DFT results

Hf2SnS5Se (space group Cm), sheet, 2 layers by r2SCAN+D3(BJ) → cleavage energy E_cl 0.3 J/m²